1. Cu3Al in Pmmn, Au substituting for Cu (site 2 of 2), 1 in 24: MACE-MPA-0 (machine-learned potential) substitution energy -0.04 eV
2. stannite Cu2CdSiTe4 in I-42m, Se substituting for Te, 1 in 16: PET-OMat-S (machine-learned potential) substitution energy -0.30 eV
3. orthorhombic CaLaGaSi in Amm2, orthorhombic, germanium-for-silicon substitution (GeSi), 1 of 7 replaced: BEEF-vdW (remark: doubtful: it includes the strain energy of another functional's geometry) substitution energy -0.28 eV
4. Sr3Au9Ag2 in C2/m, Ga substituting for Au (8-fold site), 1 in 18: SCAN+rVV10 (remark: doubtful: it includes the strain energy of another functional's geometry) substitution energy -0.17 eV
5. WMoRhAl5 in P4/mmm, Cd substituting for Al (next to 6 Al, 2 Mo, 2 Rh and 2 W), 1 in 20: optB86b-vdW (remark: doubtful: it includes the strain energy of another functional's geometry) substitution energy 1.46 eV
6. tetragonal La2Pt3Ga4Al in P-4m2, tetragonal, hafnium-for-lanthanum substitution (HfLa), 1 of 8 replaced: r²SCAN (remark: doubtful) substitution energy 1.93 eV
7. trigonal AuCu in P-3m1, trigonal, cobalt-for-copper substitution (CoCu), 1 of 18 replaced: r2SCAN+rVV10 substitution energy 0.54 eV
8. tetragonal Sr5Bi2O2 in P4/mmm, tetragonal, chlorine-for-oxygen substitution (ClO), 1 of 8 replaced: SevenNet-l3i5 (machine-learned potential) substitution energy 1.63 eV
9. monoclinic ordered ZnS0.75Se0.25 in Cm, monoclinic, iodine-for-sulfur substitution (IS) (site 1 of 6), 1 of 12 replaced: MACE-MPA-0 (machine-learned potential) substitution energy 1.14 eV
10. monoclinic Ga5P3Se3 in Pm, monoclinic, iodine-for-selenium substitution (ISe) (3-fold site), 1 of 9 replaced: r²SCAN (remark: doubtful) substitution energy 1.93 eV
11. monoclinic Nb2VCN2 in Pm, monoclinic, phosphorus-for-carbon substitution (P_C) (site 1 of 2), 1 of 4 replaced: SG4 (remark: doubtful: it includes the strain energy of another functional's geometry) substitution energy 0.35 eV
12. monoclinic Sr2In3 in C2/m, monoclinic, silver-for-indium substitution (AgIn) (9-fold site), 1 of 18 replaced: SevenNet-0 (machine-learned potential) substitution energy 0.12 eV
13. δ-Al3Ni2, lithium-for-aluminum substitution (LiAl) (6-fold site), 1 of 18 replaced: r²SCAN substitution energy 1.61 eV
14. hexagonal TiS in P63/mmc, hexagonal, iron-for-titanium substitution (FeTi), 1 of 18 replaced: PBEsol substitution energy 2.64 eV
15. HfNbWC3 in P3m1, Ti substituting for Hf, 1 in 4: LDA (remark: doubtful: the cells may differ in a second way, such as a distortion that only some of them made, so their differences needn't come from the stated change) substitution energy -0.06 eV
16. monoclinic In3Al4P6As in Cm, monoclinic, lead-for-aluminum substitution (PbAl) (site 3 of 4), 1 of 12 replaced: HSE06 substitution energy 2.57 eV
17. orthorhombic Nb2Pd in Fmmm, orthorhombic, tungsten-for-niobium substitution (WNb), 1 of 18 replaced: PBEsol substitution energy 0.33 eV
18. hexagonal Ru3Ni in P-6m2, hexagonal, gold-for-nickel substitution (AuNi), 1 of 9 replaced: r²SCAN substitution energy 0.49 eV
19. h-GaTe, germanium-for-tellurium substitution (GeTe), 1 of 16 replaced: LDA (remark: doubtful: it includes the strain energy of another functional's geometry) substitution energy 1.64 eV
20. tetragonal Mg4Co in I4/m, tetragonal, lithium-for-magnesium substitution (LiMg), 1 of 20 replaced: PET-MAD-S 1.6 (machine-learned potential) substitution energy 0.16 eV
21. Pd2ZnIn in P4/mmm, Mg substituting for In, 1 in 8: r²SCAN substitution energy -0.66 eV
22. trigonal In3N2As in P3m1, trigonal, tin-for-arsenic substitution (SnAs) (site 2 of 2), 1 of 6 replaced: SOGGA (remark: doubtful: it includes the strain energy of another functional's geometry) substitution energy 0.81 eV
23. Cu3Au-type MnPt3, arsenic-for-manganese substitution (AsMn), 1 of 8 replaced: MACE-MPA-0 (machine-learned potential) substitution energy 1.54 eV
24. Zr3AlC2 MAX phase, mercury-for-aluminum substitution (HgAl), 1 of 6 replaced: LDA (remark: doubtful: it includes the strain energy of another functional's geometry) substitution energy 0.12 eV
25. L10 NbIr, nickel-for-iridium substitution (NiIr), 1 of 16 replaced: PBEsol substitution energy 0.71 eV
26. triclinic ordered Cd0.2Hg0.4Zn0.4Te in P1, triclinic, lithium-for-zinc substitution (LiZn) (site 2 of 2), 1 of 6 replaced: r²SCAN substitution energy -0.44 eV
27. rhombohedral Mg2Zn5S7 in R3m, rhombohedral, cadmium-for-zinc substitution (CdZn) (site 5 of 5), 1 of 15 replaced: PBEsol substitution energy 0.41 eV
28. orthorhombic Ba2WO5 in Pnma, orthorhombic, silver-for-tungsten substitution (AgW), 1 of 4 replaced: r²SCAN substitution energy 12.94 eV
29. tetragonal In7P2As2Sb3 in I-4m2, tetragonal, sulfur-for-antimony substitution (SSb) (site 1 of 2), 1 of 6 replaced: BLYP+D3 (remark: doubtful: it includes the strain energy of another functional's geometry) substitution energy -0.55 eV
30. Yb2InGe2 in P4/mbm, Ag substituting for In, 1 in 6: PBEsol substitution energy 0.26 eV
31. tetragonal CaMg2Cu2 in I4/mmm, tetragonal, cobalt-for-copper substitution (CoCu), 1 of 10 replaced: MACE-MPA-0 (machine-learned potential) substitution energy 0.81 eV
32. WAl5 in P6322, Lu substituting for W, 1 in 8: rev-vdW-DF2 (remark: doubtful: it includes the strain energy of another functional's geometry) substitution energy 0.58 eV